PBEsol+DMFT run on CoPdNi4 intermetallic in P3m1, #156 finished: calculated E_gap = 0.0 eV
rVV10 run on Bi2Sb4SeTe8 in Cm, #8, sheet, 2 layers (remark: doubtful) finished: EA = 4.6 eV
evGW0@r2SCAN run on strontium vanadium nitride (Sr3VN3) in Cmcm, #63, neutral Sr vacancy (Vac_Sr) (site 1 of 2), 28-atom cell (remark: doubtful) finished: calculated largest E_g near the Fermi energy = 1.138 eV, calculated energy separation between the highest filled and lowest empty states = 1.138 eV
PET-OMat-S (machine-learned potential) run on Mg2CdHgZn2Te6 in C2, #5 finished: ΔH_f = -0.5 eV atom⁻¹